Simulation summary

[DFT (PBEsol)] Al3As2Sb (space group P63mc): energy of formation = -0.29 eV/atom
[r2SCAN meta-GGA] PdPt5Ge3 (space group Amm2): density = 15.55 g/cm³, mean distance to the nearest neighbour = 2.499 Å, lattice constant a = 3.634 Å, lattice constant b = 11.55 Å, lattice constant c = 6.611 Å, mean distance from Pt to its 10 nearest neighbours = 2.774 Å